Calculated properties

compound  space group  method  mean interlayer spacing ⟨d⟩ [Å]
VHfS2Se2  Cm  r2SCAN+D3(BJ)  5.991
BiIn2SbTe6  Pm  r2SCAN+D3(BJ)  10.22
NiC4N2H8O4  C2/m  r2SCAN+rVV10  4.116
NaTaOCl4  C2/m  HSE06+D3  6.168